[PET-OMat-S (machine-learned potential)] VWGe4 (space group P4/mmm), (110) surface, 9.3 Å film: surface formation energy = 1.4 J/m^2
[DFT (r2SCAN)] Mg3IrGa3Ge2 (space group P31m, No. 157), substitutional tin impurity at the germanium site (Sn_Ge), 1-in-6 replacement: substitution energy E_sub = 0.5 eV
[DFT (PBEsol)] (1 1 0) VCo8 surface (space group I4/mmm, No. 139), film thickness 20.9 Å (remark: doubtful): nearest-neighbor distance averaged over all atoms = 2.417 Å, film thickness measured between the outermost atomic centers = 19.08 Å, shortest interatomic distance = 2.379 Å
[DFT (LDA)] famatinite-type Cu3AsSe4, substitutional phosphorus impurity at the copper site (P_Cu) (site 2 of 2), 1-in-12 replacement: N(E) within ~0.4 eV of EF = 0.397 states/eV per atom